According to r²SCAN, ZrTi2Co [Cmcm] has a volume of 16.8 Å³/atom.
At the r²SCAN level, Zn<sub>3</sub>WN<sub>4</sub> [Pmn2<sub>1</sub>] (treated as non-magnetic) shows a volume of 12.2 Å³/atom.
According to r²SCAN, FeNi<sub>3</sub>Be<sub>2</sub> [P4/mmm] has a maximum magnetic moment on an individual atom of 3.02 μB, a saturation magnetization of 0.75 T, a magnitude of the spin polarisation of the Fermi-level density of states of 27 % and an energy gain of the FM state over the most stable alternative spin configuration of 15 meV per magnetic atom.
At the r²SCAN level, Sr<sub>2</sub>SiS<sub>4</sub> [P2<sub>1</sub>] shows a mass density of 3.18 g cm⁻³ and a cohesive energy E<sub>c</sub> of 4.68 eV atom⁻¹. In the lab, Sr2SiS4 (monoclinic, P21/m) shows a density of 3.18 g/cm³ (direct density measurement).
At the r²SCAN level, Hf<sub>2</sub>In<sub>5</sub> [P4/mbm] shows an elastic shear modulus of 51 GPa and a Young's modulus of 128 GPa.
At the r²SCAN+rVV10 level, ZnScGaO4 [C2/m] shows a compression modulus of 179 GPa.
According to r²SCAN+D4, 1T-ZrSe<sub>2</sub> has an exfoliation energy per unit area of 14.3 meV/Å² and an exfoliation energy per unit area without the van der Waals term of 4.85 meV/Å².
At the r²SCAN level, the (0001) surface plane of Li<sub>3</sub>GdSb<sub>2</sub> [P-3m1] shows an ionization potential (IP) of 3.22 eV.
According to vdW-DF3-opt2, PbSe<sub>2</sub> [P-3m1] has a net spin moment of 0.00 μB per atom.
At the r²SCAN level, La<sub>2</sub>Al<sub>3</sub>Si [Pmm2] shows a formation energy from the elements of -0.64 eV atom⁻¹.
At the r²SCANh level, Cd<sub>2</sub>ZnSe<sub>3</sub> [Imm2] shows a volume of 26.6 Å³/atom.
At the r²SCAN level, Ti<sub>13</sub>In<sub>3</sub> [Amm2] shows a computed bandgap of 0.00 eV.